Q: What does DD-PBE0 on HSE06 geometries give for the Ni_{i}–Zn_{Si} pair in silicon-I (charge 0, spin 1, about C3v symmetry, nucleus: Si with 4 Si at 2.34 to 2.37 Å and 1 Ni at 2.59 Å, 2.59 Å from the atom with the most spin, mean of 3 alike) (remark: the ground state is unsure; the isotropic part lacks core polarization)?
A: The ²⁹Si isotropic hf coupling (Axx + Ayy + Azz)/3 is 3.41 MHz and the ²⁹Si anisotropic HFCC A_aniso (A∥ = A_iso + 2A_aniso) is 0.65 MHz.

Task: estimate the HSE06 hybrid DFT result for the C_{i}–Sc_{Si} pair in 4H-silicon carbide (on the quasi-cubic site of Si, net spin 0 μB at charge +1 and 1 μB at charge 0) (remark: from an extrapolated curve; such barriers missed their lab check, and real ones can be far lower).
Answer: classical activation energy for electron capture at charge +1, from the CC diagram 0.34 eV and classical activation energy for hole capture at charge 0, from the CC diagram 0.32 eV